formula & space group & case & theory & remark & static εr \\
\hline
ordered Ta0.5Nb0.5N & No. 44 & biaxially strained by -3% in the (001) plane, cell otherwise fixed & GGA-PBEsol & doubtful & 23.0 \\
Ge2N2O & No. 36 & +2% strain along the [010] axis, no transverse cell relaxation & GGA-PBEsol & - & 7.6 \\
CaCd2S3 & No. 12 & - & r2SCAN meta-GGA & - & 21.7 \\
Ba2TiSnO6 & No. 225 & -1.5% (001) biaxial strain & GGA-PBEsol & - & 29.6 \\
ordered In0.5Al0.5P & No. 115 & - & GGA-PBEsol & - & 12.1 \\
SrTeWO6 & No. 143 & - & GGA-PBEsol & - & 30.3 \\
Cs2SnF6 & No. 225 & - & r2SCAN meta-GGA & - & 5.8 \\
Na2Ba2UO2S4 & No. 2 & biaxially strained by +4.5% in the (001) plane, cell otherwise fixed & GGA-PBEsol & - & 14.0 \\
Sr2PtO4 & Cmmm & - & GGA-PBEsol & doubtful & 10.8 \\
CsAgCdS2 & I-4m2 & - & GGA-PBEsol & doubtful & 14.0 \\
Ba2TlNbO6 & No. 148 & - & GGA-PBEsol & - & 43.4 \\
Sn2BO3Br & P321 & - & GGA-PBEsol & - & 16.4 \\